First-principles data

| formula | space group | method | remark | ΔE_mix vs. P42/mnm InBi and P42/mnm InP [meV/atom] |
|---|---|---|---|---|
| Bi3In8P5 | C2 | DFT-PBEsol | doubtful: the cell and its end members may not have kept one structure | 72.45 |